| compound | space group | functional | shortest distance from P to its first shell of neighbours [Å] | longest distance from P to its first shell of neighbours [Å] |
|---|---|---|---|---|
| GaIn$_2$Cd$_3$P$_3$Se$_3$ | Cm, #8 | hybrid DFT (HSE06) | 2.392 | 2.576 |